DFT results

When FeGa2 (space group #70) is calculated with hybrid DFT (HSE06), the conduction-band effective mass is 2.16 m_0.
We ran DFT (LDA) on PbGe2F6 (space group #12) and found that its conduction-band effective mass is 0.67 m_0.
When ZnInGaSe3Te (space group #1) is calculated with SOGGA, the conduction-band effective mass is 0.12 m_0.
We ran DFT (PBEsol) on Be2Zn2Se3S (space group #8) (remark: doubtful) and found that its conduction-band effective mass is 0.51 m_0.
We ran r2SCAN+SOC on Ba2SrCdS4 (space group #10) and found that its conduction-band effective mass is 0.27 m_0.
When Mg3Zn3S4Te2 (space group #156) is calculated with HISS, the conduction-band effective mass is 0.23 m_0.
We ran BLYP on CdZn3Ge2O8 (space group #166) and found that its conduction-band effective mass is 0.23 m_0.
When Na4H4TeS3 (space group #1) is calculated with DFT (LDA), the conduction-band effective mass is 0.25 m_0.
When Cd2HgZn2Te5 (space group #160) is calculated with hybrid DFT (HSE06), the conduction-band effective mass is 0.09 m_0.
We ran DFT (r2SCAN) on MgBeGeSiAs4 (space group I-4) and found that its conduction-band effective mass is 0.32 m_0.
When MgAs2 (space group I4122) is calculated with DFT (PBEsol), the conduction-band effective mass is 0.12 m_0.
We ran BEEF-vdW on SnBeSeTe (space group #186) and found that its conduction-band effective mass is 0.50 m_0.